Calculated properties

RPBE predicts that GaAs (F-43m) ((100) equi-biaxial tensile straining with free Poisson relaxation perpendicular to the plane) has a mean in-plane true stress (at 12% biaxial strain) of 7.69 GPa, a mean in-plane true stress (at 14% biaxial strain) of 8.32 GPa, a mean in-plane true stress (at 16% biaxial strain) of 8.85 GPa, a mean in-plane true stress (at 18% biaxial strain) of 9.19 GPa, a mean in-plane true stress (at 20% biaxial strain) of 9.40 GPa and a mean in-plane true stress (at 22% biaxial strain) of 9.37 GPa.
RPBE predicts that TaN (P-6m2) (WC-type structure, in biaxial tension in (10-10), equal strains in the plane, free along its normal) has a mean in-plane true stress (at 12% biaxial strain) of 49.5 GPa, a mean in-plane true stress (at 14% biaxial strain) of 51.0 GPa, a mean in-plane true stress (at 15% biaxial strain) of 51.0 GPa, a mean in-plane true stress (at 16% biaxial strain) of 50.5 GPa, a mean in-plane true stress (at 17% biaxial strain) of 49.3 GPa and a mean in-plane true stress (at 18% biaxial strain) of 37.1 GPa.
GGA-PBEsol predicts that Cu (Fm-3m) ((111) equi-biaxial tensile straining with free Poisson relaxation perpendicular to the plane) has a mean in-plane true stress (at 0.8% biaxial strain) of 2.42 GPa, a mean in-plane true stress (at 2% biaxial strain) of 5.54 GPa, a mean in-plane true stress (at 4% biaxial strain) of 9.64 GPa, a mean in-plane true stress (at 6% biaxial strain) of 12.4 GPa, a mean in-plane true stress (at 8% biaxial strain) of 14.4 GPa and a mean in-plane true stress (at 10% biaxial strain) of 15.7 GPa.
r²SCAN gives Ru (P63/mmc) (in biaxial tension in (0001), equal strains in the plane, free along its normal) a mean in-plane true stress (at 12% biaxial strain) of 36.2 GPa, a mean in-plane true stress (at 14% biaxial strain) of 36.1 GPa and a mean in-plane true stress (at 16% biaxial strain) of 33.3 GPa.
RPBE predicts that CoSi2 (Fm-3m) (fluorite structure, equibiaxial tensile strain in the (100) plane, relaxed along the plane normal) has a mean in-plane true stress (at 12% biaxial strain) of 20.9 GPa.
RPBE predicts that Mo (Im-3m) ((111) equi-biaxial tensile straining with free Poisson relaxation perpendicular to the plane) (remark: past the first instability in r2SCAN) has a mean in-plane true stress (at 6% biaxial strain) of 19.8 GPa, a mean in-plane true stress (at 8% biaxial strain) of 24.7 GPa, a mean in-plane true stress (at 10% biaxial strain) of 28.7 GPa, a mean in-plane true stress (at 12% biaxial strain) of 31.8 GPa, a mean in-plane true stress (at 14% biaxial strain) of 34.0 GPa and a mean in-plane true stress (at 16% biaxial strain) of 35.2 GPa.
r²SCAN predicts that TiSi2 (Fddd) (C54 structure, axes b < a < c, in biaxial tension in (100), equal strains in the plane, free along its normal) (remark: past the first instability in r2SCAN) has a mean in-plane true stress (at 10% biaxial strain) of 25.8 GPa, a mean in-plane true stress (at 12% biaxial strain) of 27.0 GPa, a mean in-plane true stress (at 14% biaxial strain) of 26.8 GPa and a mean in-plane true stress (at 16% biaxial strain) of 23.6 GPa.
RPBE gives Ir (Fm-3m) (in biaxial tension in (100), equal strains in the plane, free along its normal) a mean in-plane true stress (at 0.8% biaxial strain) of 4.65 GPa, a mean in-plane true stress (at 2% biaxial strain) of 11.0 GPa, a mean in-plane true stress (at 4% biaxial strain) of 19.7 GPa and a mean in-plane true stress (at 6% biaxial strain) of 26.3 GPa.
r²SCAN predicts that Si (Fd-3m) (in biaxial tension in (100), equal strains in the plane, free along its normal) has a mean in-plane true stress (at 19.5% biaxial strain) of 16.7 GPa and a mean in-plane true stress (at 20% biaxial strain) of 15.1 GPa.
GGA-PBEsol gives MoSi2 (I4/mmm) (C11b phase, (100) equibiaxial tensile strain, relaxed along the plane normal) (remark: past the first instability in r2SCAN) a mean in-plane true stress (at 10% biaxial strain) of 29.7 GPa, a mean in-plane true stress (at 12% biaxial strain) of 30.6 GPa, a mean in-plane true stress (at 13% biaxial strain) of 30.3 GPa and a mean in-plane true stress (at 14% biaxial strain) of 27.7 GPa.
GGA-PBEsol predicts that NiSi (Pnma) (MnP structure with b < a < c, under (001) biaxial tension, equal in-plane strains, zero out-of-plane normal stress) (remark: the structure may change to another form before the highest stress; not well converged with the k-mesh, so an early peak may not be real) has a mean in-plane true stress (at 15.2% biaxial strain) of 15.2 GPa, a mean in-plane true stress (at 15.5% biaxial strain) of 13.4 GPa and a mean in-plane true stress (at 16% biaxial strain) of 12.4 GPa.
r²SCAN predicts that TiN (Fm-3m) ((100) equi-biaxial tensile straining with free Poisson relaxation perpendicular to the plane) (remark: past the first instability in r2SCAN) has a mean in-plane true stress (at 6% biaxial strain) of 28.3 GPa, a mean in-plane true stress (at 8% biaxial strain) of 33.1 GPa, a mean in-plane true stress (at 10% biaxial strain) of 36.7 GPa, a mean in-plane true stress (at 12% biaxial strain) of 39.0 GPa, a mean in-plane true stress (at 14% biaxial strain) of 40.0 GPa and a mean in-plane true stress (at 16% biaxial strain) of 40.4 GPa.
GGA-PBEsol gives Rh (Fm-3m) ((100) equi-biaxial tensile straining with free Poisson relaxation perpendicular to the plane) a mean in-plane true stress (at 0.8% biaxial strain) of 3.84 GPa, a mean in-plane true stress (at 2% biaxial strain) of 8.96 GPa, a mean in-plane true stress (at 4% biaxial strain) of 15.9 GPa and a mean in-plane true stress (at 6% biaxial strain) of 21.0 GPa.
GGA-PBEsol gives W (Im-3m) ((110) equi-biaxial tensile straining with free Poisson relaxation perpendicular to the plane) (remark: past the first instability in r2SCAN) a mean in-plane true stress (at 10% biaxial strain) of 30.0 GPa, a mean in-plane true stress (at 10.8% biaxial strain) of 30.2 GPa, a mean in-plane true stress (at 12% biaxial strain) of 29.8 GPa and a mean in-plane true stress (at 14% biaxial strain) of 27.3 GPa.
RPBE gives Al2O3 (R-3c) (α-Al2O3 structure type, biaxial tension, εxx = εyy, σzz = 0, z ⊥ (10-10)) (remark: past the first instability in r2SCAN) a mean in-plane true stress (at 8.5% biaxial strain) of 26.3 GPa and a mean in-plane true stress (at 9% biaxial strain) of 26.4 GPa.
RPBE gives RuAl (Pm-3m) ((100) equi-biaxial tensile straining with free Poisson relaxation perpendicular to the plane) a mean in-plane true stress (at 0.8% biaxial strain) of 2.40 GPa, a mean in-plane true stress (at 2% biaxial strain) of 5.81 GPa, a mean in-plane true stress (at 4% biaxial strain) of 11.1 GPa, a mean in-plane true stress (at 6% biaxial strain) of 15.9 GPa, a mean in-plane true stress (at 8% biaxial strain) of 20.0 GPa and a mean in-plane true stress (at 10% biaxial strain) of 23.4 GPa.